First-principles data

formula, symmetry, theory, result
Al₄Pd₃Mn, P4/mmm, r²SCAN+SOC, anisotropy constant K 0.13 MJ/m³; E_MCA 0.092 meV per magnetic atom
CoRuP, Pnma, r²SCAN+SOC, anisotropy constant K 0.41 MJ/m³; E_MCA 0.044 meV per magnetic atom; magnetic anisotropy field HK 1.8 T; magnetic hardness parameter κ 1.27; theoretical (BH)_max 63 kJ/m³
In₂CuIr₂FeTi₂, P4̄m2, r²SCAN+SOC, anisotropy constant K 1.09 MJ/m³; E_MCA 0.84 meV per magnetic atom
Al₈FeSc₂, P4/mmm, r²SCAN+SOC, anisotropy constant K -0.060 MJ/m³; E_MCA -0.068 meV per magnetic atom